First-principles data

When the reaction Ru(CH3)Cp(CO)2* → Ru(CH2)Cp(CO)2* + H* on Ru(0001) is calculated with harmonic transition-state theory on optB88-vdW//rev-vdW-DF2 (remark: the same calculation in rev-vdW-DF2 missed its lab check on barriers; it probably has a faster way to split), the log10(kf/s⁻¹) at 200 °C is 9.5, the log10(kf/s⁻¹) at 300 °C is 10.1, the log10(kf/s⁻¹) at 400 °C is 10.4, the log₁₀(k_−1/s⁻¹), reverse step, per site with θ = 1 for each reacting adsorbate, T = 300 °C is 5.0 and the common logarithm of the reaction probability per molecule striking the surface from the gas at 300 °C is 0.0.

When the surface dissociation step H₂(ad) → 2 H(ad) on molybdenum(110) with a pre-existing chlorine coverage of 8.9 atoms per nm² (lateral cell area: 1.12 nm²) is calculated with harmonic transition-state theory on optB88-vdW//rev-vdW-DF2 (remark: the same calculation in rev-vdW-DF2 missed its lab check on clean surfaces' barriers), the log10(kf/s⁻¹) at 200 °C is 2.3, the log10(kf/s⁻¹) at 300 °C is 3.5, the log10(kf/s⁻¹) at 400 °C is 4.3 and the log10 of the probability of reaction per impinging gas molecule at 300 °C, provided the layer does not block it is -7.6.